Computed values

compound  space group  theory  calculated band-gap energy [eV]
Ta3Ru  Immm  HISS  0.00